DFT results

BF₃ adsorbed on the bare (0001) facet of Ru, molecular adsorption, coverage 0.99 nm⁻² by vdW-DF2 (remark: the same calculation in r2SCAN+rVV10 missed its lab check) → adsorption energy (negative if bound) -0.20 eV
EtOH adsorbed on amorphous Si3N4 with 4.3 NH2 and 4.3 NH per nm², molecular adsorption, coverage 0.86 nm⁻² by r2SCAN+rVV10 (remark: not checked against measurements; one small patch, and a learned potential made the glass; the surface is metastable, as it has a lower form) → adsorption energy (negative if bound) -0.84 eV
HMe-amd adsorbed on Rh(111), HMe-amd: N,N'-dimethylacetamidine by RPBE//rev-vdW-DF2 (remark: the same calculation in rev-vdW-DF2 missed its lab check) → adsorption energy (negative if bound) -0.20 eV, formation energy (against CH4(g), NH3(g) and H2(g)) 5.12 eV
Si2H6 adsorbed on bare α-quartz SiO2(0001), closed by siloxane bridges, coverage 0.70 per nm², intact by RPBE-D3//r2SCAN+rVV10 (remark: not checked against measurements) → adsorption energy (negative if bound) -0.27 eV
acetic acid adsorbed on Si0.5Ge0.5(100)-(2×1), with one Cl on each dimer atom, coverage 0.82 per nm², intact by HSE06-D3//r2SCAN+rVV10 (remark: not checked against measurements; one random arrangement of the alloy) → adsorption energy (negative if bound) -0.39 eV
CH3C(CH3)NH adsorbed on Mo(321) by rev-vdW-DF2 (remark: this method missed its lab check) → adsorption energy (negative if bound) -2.37 eV, formation energy (against CH4(g), NH3(g) and H2(g)) 0.76 eV
H₂O on clean Si(111)-(2×2) with adatoms and rest atoms, molecular adsorption, coverage 0.65 nm⁻² by ωB97M-V//r2SCAN+rVV10 (remark: the same calculation in r2SCAN+rVV10 missed its lab check) → adsorption energy (negative if bound) -0.37 eV
HBr adsorbed on hydroxylated monoclinic HfO₂(001) with 7.6 × 10¹⁴ bridging OH per cm², molecular adsorption, coverage 0.95 nm⁻² by rev-vdW-DF2//r2SCAN+rVV10 (remark: not checked against measurements; at best metastable, as a reacted form is lower in r2SCAN+rVV10) → adsorption energy (negative if bound) -0.34 eV
EtNH2 adsorbed on bare cubic TaN(100), distorted, molecular adsorption, coverage 0.65 nm⁻² by r2SCAN+rVV10 (remark: this method missed its lab check; the thin slab distorts; the surface is metastable, as it has a lower form) → adsorption energy (negative if bound) -1.63 eV
InMe3 adsorbed on fluorinated α-Al2O3(0001), with 15.3 bridging F per nm², molecular adsorption, coverage 0.73 nm⁻² by r2SCAN+rVV10 (remark: not checked against measurements) → adsorption energy (negative if bound) -0.45 eV
Si₂H₆ adsorbed on a bare NiAl(110) slab, molecular adsorption, coverage 1.08 nm⁻² by RPBE (remark: the same calculation in r2SCAN+rVV10 missed its lab check; partly dissociated, with a bond stretched by over 18%) → adsorption energy (negative if bound) -1.02 eV
SiCl₄ on wurtzite ZnO(0001) fluorinated with 5.6 nm⁻² bridging F, molecular adsorption, coverage 0.92 nm⁻² by RPBE-D3//r2SCAN+rVV10 (remark: not checked against measurements; the slab has an unscreened polarization field; at best metastable, as a reacted form is lower in r2SCAN+rVV10; a bond of the surface opens) → adsorption energy (negative if bound) -0.98 eV
CH3C(CH3)O adsorbed on Cu(111) by r2SCAN+rVV10//rev-vdW-DF2 (remark: the same calculation in rev-vdW-DF2 missed its lab check) → adsorption energy (negative if bound) -0.64 eV, formation energy (against CH4(g), H2O(g) and H2(g)) 2.59 eV
NH₃ adsorbed on a bare RuAl(110) slab, molecular adsorption, coverage 1.00 nm⁻² by vdW-DF2 (remark: the same calculation in r2SCAN+rVV10 missed its lab check) → adsorption energy (negative if bound) -0.78 eV
acetic acid adsorbed on bare hexagonal La2O3(0001), molecular adsorption, coverage 0.83 nm⁻² by r2SCAN+rVV10 (remark: at best metastable, as a reacted form is lower in r2SCAN+rVV10) → adsorption energy (negative if bound) -1.06 eV
NH3 adsorbed on bare Au(111), coverage 0.86 per nm², intact by rev-vdW-DF2 (remark: the same calculation in r2SCAN+rVV10 missed its lab check; the real surface's reconstruction is left out) → adsorption energy (negative if bound) -0.60 eV